Computed values

| Formula | Space group | System | Theory | Remark | Result |
|---|---|---|---|---|---|
| USbSe | P4/nmm | (100) facet, 6.1 Å film | DFT-PBEsol | - | magnetization M 0.8 Bohr magnetons per atom |
| CsMnVCl6 | P312 | (11-20) facet, 6.3 Å film | MACE-MPA-0 (machine-learned potential) | - | E_surf 0.1 J/m^2 |
| Zr3SnN | Cmcm | (100) facet, 6.9 Å film | DFT-HSE06 | doubtful: it includes the strain energy of another functional's geometry | E_surf 2.0 J/m^2 |
| Zn6SSe2Te3 | Cm | Zn_i[0], 24-atom cell | rMS-RPBEl | - | calculated maximum bandgap in the neighbourhood of the Fermi energy 0.483 eV; calculated ε(lowest unoccupied) − ε(highest occupied) 0.483 eV |